Calculated properties

Crystal  Symmetry  Method  Paramagnetic DMFT band gap [eV]  Ratio of the DMFT effective mass to the band mass  Electronic specific heat coefficient γ per formula unit from dynamical mean-field theory [mJ/(mol K²)]  Largest DMFT instantaneous on-site magnetic moment (z component) [Bohr magnetons]  Largest screened local moment along one axis from paramagnetic DMFT [Bohr magnetons]
Hf4MoC4  I4/m  PBEsol+DMFT at 600 K with a fixed double counting, paramagnetic  0.0  1.08  9.3  1.77  0.20